Computed values

[PBEsol ΔSCF on r2SCAN+rVV10 geometries] Si(100)-(2×1):H,OH with one of each on every dimer and all OH along the same edge of the row, O atom (bonded to 2 Si of the surface) of reacted RuO4 (split into O2Ru (on Si) and 2 × O (on Si)), adsorbate coverage of 0.85 per nm² (remark: its lab check passed, but had no case like this; other products may be lower): E_B(O 1s) (adsorbate-free surface E_vac = 0, calibrated to one experimental line) = 535.63 eV
[PBEsol ΔSCF on r2SCAN+rVV10 geometries] a-SiO2 with OH coverage of 4.1 nm⁻², surface O atom (bonded to Si, and to B of the adsorbate; 0.8 Å below the adsorbate-free surface's top heavy atom; one of 2 alike) beside the adsorbed product of the step O-H* + O-BCl2* → (O)2BCl* + HCl (earlier: BCl3 binds at O-H and loses Cl as HCl), adsorbate coverage of 0.69 per nm² (remark: its lab check passed, but had no case like this; one small patch, and a learned potential made the glass; the surface is metastable, as it has a lower form; the product may have lower forms): E_B(O 1s) (adsorbate-free surface E_vac = 0, calibrated to one experimental line) = 538.42 eV, oxygen 1s core-electron binding energy shift (ΔCEBE) from the same level in the substrate = 0.26 eV
[PBEsol ΔSCF on r2SCAN+rVV10 geometries] hydroxylated monoclinic ZrO2(-111), with 2.3 terminal OH, 2.3 bridging OH and 2.3 H2O per nm², surface O atom (bonded to 3 Zr; 2.3 Å below the surface's top heavy atom; one of 6 alike) (remark: its lab check passed, but had no case like this): O 1s photoelectron peak position on a vacuum-referenced binding-energy scale calibrated with one experimental line = 534.34 eV, oxygen 1s core-electron binding energy shift (ΔCEBE) from the same level in the substrate = -0.32 eV
[r2SCAN ΔSCF on r2SCAN+rVV10 geometries] β-Si3N4(0001) slab terminated by 6.0 NH2 and 6.0 NH per square nanometer of surface, O atom (in a molecule with no bond to the surface; bonded to C; accepting an H bond from N) of intact adsorbed acetic acid, adsorbate coverage of 0.67 per nm² (remark: its lab check passed, but had no case like this): E_B(O 1s) (adsorbate-free surface E_vac = 0, calibrated to one experimental line) = 535.84 eV
[PBEsol ΔSCF on r2SCAN+rVV10 geometries] a-Al2O3 with OH coverage of 7.2 nm⁻², O atom (bonded to C and Si, and to Al of the surface) of intact adsorbed SiMe3(OEt), adsorbate coverage of 0.90 per nm² (remark: its lab check passed, but had no case like this; one small patch, and a learned potential made the glass; the surface is metastable, as it has a lower form): E_B(O 1s) (adsorbate-free surface E_vac = 0, calibrated to one experimental line) = 538.40 eV, oxygen 1s core-electron binding energy shift (ΔCEBE) from the same level in the substrate = 2.36 eV
[r2SCAN ΔSCF on r2SCAN+rVV10 geometries] hydroxylated monoclinic HfO2(-111) slab carrying 2.3 terminal OH groups, 2.3 bridging OH groups and 2.3 H2O molecules per square nanometer of surface, surface O atom (bonded to H and 3 Hf; donating an H bond to O; 1.5 Å below the adsorbate-free surface's top heavy atom) beside reacted acetic acid (split into C2H3O2 (on Hf) and H (on O)), adsorbate coverage of 0.76 per nm² (remark: its lab check passed, but had no case like this; other products may be lower): E_B(O 1s) (adsorbate-free surface E_vac = 0, calibrated to one experimental line) = 536.27 eV, oxygen 1s core-electron binding energy shift (ΔCEBE) from the same level in the substrate = 1.54 eV, initial-state O 1s chemical shift referenced to the substrate signal = 0.83 eV, final-state relaxation term in BE(O 1s) − BE(substrate O 1s) = 0.71 eV
[PBEsol ΔSCF on r2SCAN+rVV10 geometries] MgO(111) (hydroxylated, bridging OH: 13.1 nm⁻²): interior O 1s XPS peak position (ca. 3 Å deep) on a vacuum-referenced binding-energy scale calibrated with one measured line = 532.36 eV
[LAK ΔSCF on r2SCAN geometries] Ru(0001)/a-SiO2/Ru(0001) stack with 1.1 extra O atoms per nm², mean line of the regular O atoms 3 to 5.5 Å from the metal in the amorphous SiO2 in a stack (remark: one small model of the interface; the oxide's binding energies are probably too high): O 1s core-level binding energy referenced to E_F and calibrated against one experimental peak = 532.36 eV